DFT results

| Crystal | Symmetry | Functional | Remark | Compression modulus [GPa] |
|---|---|---|---|---|
| Zn4Cd2Te5Se | Cm | DFT-PBEsol | - | 48 |
| NaAgCdSiO4 | I-4 | SevenNet-l3i5 (machine-learned potential) | - | 84 |
| LiScRhP | F-43m | PET-MAD-S 1.6 (machine-learned potential) | - | 128 |
| TaNbAsSb | Pmm2 | PET-OMAD-S (machine-learned potential) | - | 153 |
| NiPd5GeSi2 | Amm2 | MACE-MPA-0 (machine-learned potential) | - | 158 |
| Ga6P3As2Sb | P3m1 | GFN1-xTB (tight binding) | - | 63 |
| Cu2AgC3N3S3 | Cm | PET-OMAD-S (machine-learned potential) | - | 45 |
| Cd5MgS4Te2 | P3m1 | DFT-PBEsol | - | 51 |
| Ir2Pt | Immm | DFT-PBEsol | - | 354 |
| Pt6In2N | Fm-3m | PET-OMat-S (machine-learned potential) | doubtful: the cell is unstable against strain in DFT | 183 |
| InCuHfSe3 | Cmcm | DFT-PBEsol | - | 43 |
| In5AlN3P3 | P3m1 | DFT-HSE06 | - | 97 |
| La2AgCu | Amm2 | PET-OMat-S (machine-learned potential) | - | 46 |
| hexagonal caesium magnesium chloride | - | DFT-PBEsol | - | 16 |
| CaMgGe | P4/nmm | DFT-HSE06 | - | 49 |
| La2SbTe | P4/mmm | DFT-PBEsol | - | 61 |
| Ti2MoIr | Fm-3m | PET-OMAD-S (machine-learned potential) | - | 201 |
| TaRu2RhAl2 | P4mm | DFT-PBEsol | - | 219 |
| Sr2PdPtSn6 | Amm2 | DFT-HSE06 | - | 66 |
| Y2AlGaO6 | P2_1/c | DFT-PBEsol | - | 199 |
| NbNi | P4/mmm | DFT-PBEsol | - | 211 |
| CrPd2Ni3P3 | Amm2 | DFT-PBEsol | - | 209 |
| Ag2TlPBr6 | R-3 | DFT-PBEsol | - | 13 |
| CdMg3ZnS2Te3 | Cm | DFT-PBEsol | - | 46 |
| SrSnSe2 | R-3m | DFT-PBEsol | - | 50 |
| NiZrO3 | R-3 | rigid-ion Morse (force field) | - | 162 |
| YInOSe2 | P4/nmm | DFT-PBEsol | - | 77 |
| barium fluorogermanate (BaGeF6) | R-3 | PET-MAD-S 1.6 (machine-learned potential) | - | 21 |
| Nb5VAl2 | I4/mmm | DFT-HSE06 | - | 166 |
| PdAuSn | I4mm | DFT-PBEsol | - | 134 |
| PtCoSi | F-43m | DFT-PBEsol | - | 221 |
| HfPdCuGe2 | I-4m2 | PET-OMat-S (machine-learned potential) | - | 136 |